Compound	Symmetry	System	Method	Remark	Result
Ta$_2$Al	P6$_3$/mmc	-	SCAN+rVV10	-	volume 16.6 Å3/atom
Ti$_2$WNi	Fm-3m	[001] axis strained by +1.5%, remaining dimensions unchanged	r2SCAN	-	D(E) averaged from about 0.2 eV below to about 0.2 eV above E$_F$ 0.454 states/eV per atom; mean magnitude of the group velocity on the Fermi surface 3.166 10⁵ m/s; strain energy 3.010 meV atom⁻¹; applied uniaxial stress (σ > 0 for tension) 4.345 GPa
WMo2	P-1	-	PET-MAD-S 1.6 (machine-learned potential)	without LO-TO splitting	highest optical phonon frequency at Γ 221 1/cm
FrAgCu$_2$TeSe	C2/m	periodic 2/2 multilayer	PBEsol	-	Debye temperature Θ$_D$ from the average sound velocity 123.4 K
Cu2ZnSiSe4	Pmn21	-	r2SCAN+rVV10+SOC	doubtful: it includes the strain energy of another functional's geometry	formation energy per atom -0.47 eV atom⁻¹
SnHf2SiO8	C2/m	on the lattice of SnGe2SiO8	HSE06	-	theoretical minimum direct band gap 4.648 eV
ordered ScAl$_{0.5}$In$_{0.5}$	Fm-3m	-	PBEsol	-	softest optical mode frequency at q = 0 (negative if unstable) 173.1 1/cm
NiIn$_4$	Pm-3m	-	LAK	-	D(E) averaged from about 0.2 eV below to about 0.2 eV above E$_F$ 0.472 states/eV per atom
RbScGeCl6	P312	-	vdW-DF-cx	-	formation energy per atom -1.98 eV atom⁻¹
KIBr	C2/m	-	PET-OMAD-S (machine-learned potential)	-	formation energy per atom -1.23 eV atom⁻¹
HfRuP	P-62m	-	PBEsol	doubtful	electrical resistivity at 300 K 160.8 uOhm cm
ordered Ga$_{0.75}$Al$_{0.25}$N	P-43m	-	PET-OMat-S (machine-learned potential)	-	volume 11.5 Å3/atom
Bi2O2Se	I4/mmm	-1% uniaxial strain along [100]	HSE06	-	theoretical energy band gap 1.06 eV
InB$_3$P$_2$Sb$_2$	C2	-	SG4	-	volume 17.2 Å3/atom
Pb$_4$HgSTe$_4$	R3m	-	TPSS	-	theoretical energy band gap 0.60 eV
Hf2TiSe3Te3	P3m1	+4.5% uniaxial strain along [11-20]	HSE06+D3(BJ)	-	D(E) averaged from about 0.2 eV below to about 0.2 eV above E$_F$ 0.155 states/eV per atom; strain energy 13.84 meV atom⁻¹; applied uniaxial stress (σ > 0 for tension) 3.999 GPa